Simulation summary

Ag2BaS4Sn (I-42m) was studied in r²SCAN, where its total magnetic moment per atom equals 0.00 μB per atom.